Simulation summary

DD-RSH-CAM gives Ni on Y's site in YAG (Y3Al5O12) (Ia-3d) (remark: this charge state isn't settled) a nearest-neighbor Ni-O distance (charge state +5) of 1.87 Å, a magnitude of the Ni displacement from its lattice site for defect charge +5 of 0.78 Å, a nearest-neighbor Ni-O distance (charge state +4) of 1.93 Å and a magnitude of the Ni displacement from its lattice site for defect charge +4 of 0.71 Å.